Computed values

an O vacancy with 2 N in place of 2 O beside it near the interface of amorphous Al2O3 on amorphous InGa3Zn2O8, 0.7 Å into the amorphous Al2O3 from interface 1
functional: HSE06
remark: one site in one model; includes a wider rearrangement of the stack; this method missed its lab check
thermodynamic transition level ε(+4/+3) relative to the valence band maximum of amorphous InGa<sub>3</sub>Zn<sub>2</sub>O<sub>8</sub>: 1.03 eV

O-deficient site (V_O) with added N close to the a-HfO<sub>2</sub>/a-InGa<sub>3</sub>Zn<sub>2</sub>O<sub>8</sub> interface, 0.2 Å into the a-HfO<sub>2</sub> from interface 1
functional: HSE06
remark: one site in one model; a metastable level; the glass itself may hold the carrier; includes a wider rearrangement of the stack; this method missed its lab check
thermodynamic transition level ε(0/-1) relative to the valence band maximum of amorphous InGa<sub>3</sub>Zn<sub>2</sub>O<sub>8</sub>: 2.17 eV